First-principles data

Task: estimate the LAK on r2SCAN geometries result for an In atom (with a share of the trapped electrons; neighbours O at 2.13, 2.15 and 2.16 Å; nearest metal Ga at 2.60 Å; 2.11 Å from the defect) at an O vacancy holding one H (charge -1; as H on metal; the missing O was bonded to 1 Ga and 3 Zn; nearest metals Zn at 2.0 Å, Ga at 2.0 Å, In at 2.1 Å, Zn at 2.8 Å and Ga at 2.9 Å) in InGaZnO4 (amorphous, quench rate = 3 K/ps) (remark: such values missed their lab check, which had only other elements; a learned potential made the glass; metals trap two of the electrons, and in HSE06 such forms are almost never as stable as charge +1).
Answer: ¹¹⁵In NMR quadrupolar coupling parameter C_Q -349 MHz and ηQ 0.77